Computed values

Formula	Space group	Case	Functional	Remark	Result
Pca2_1 Hf0.5Zr0.5O2 (001) slab in vacuum (6 cation layers)	-	polar axis c, Hf and Zr in alternate planes, with 1 × (O replaced by N on the positive face and H⁺ added on the negative face) per 26 Å² cell	r2SCAN+rVV10	the same calculation in HSE06 missed its lab check; sensitive to the arrangement of H; the k-mesh can miss a band edge	ionisation energy (from the bulk band edge, polarization's positive face) 8.17 eV; ionisation energy (from the bulk band edge, polarization's negative face) 6.64 eV
the reaction Mo(OH)Cl4* → MoOCl4* + H* on Si-terminated hexagonal MoSi2(10-11)	-	-	harmonic transition-state theory on r2SCAN+rVV10//rev-vdW-DF2	the same calculation in rev-vdW-DF2 missed its lab check on barriers; the surface itself rearranges	log10 of the forward rate constant in s⁻¹ (200 °C) 3.9; log10 of the forward rate constant in s⁻¹ (300 °C) 5.6; log10 of the forward rate constant in s⁻¹ (400 °C) 6.7; log10 of the backward rate constant in s⁻¹ (300 °C, per site at unit coverages) 0.9
wurtzite Al0.67Sc0.33N with Ga on 16.7% of the cation sites	-	(0001) film at -1% biaxial strain, one quasi-random Al24Sc16Ga8N48 cell, uniform polarization reversal through the layered hexagonal structure	GGA-PBEsol	-	spontaneous polarization (half the charge switched along c) 118.3 μC/cm²
orthorhombic TaNiB	Cmcm	r²SCAN geometry, c < a < b setting	HSE	-	product ρλ of resistivity and mean free path (constant mean free path, along a) 13.7 ×10⁻¹⁶ Ω m²; product ρλ of resistivity and mean free path (constant mean free path, along b) 41.4 ×10⁻¹⁶ Ω m²; product ρλ of resistivity and mean free path (constant mean free path, along c) 16.4 ×10⁻¹⁶ Ω m²; product ρλ of resistivity and mean free path (constant mean free path, from the conductivity's mean over directions) 18.9 ×10⁻¹⁶ Ω m²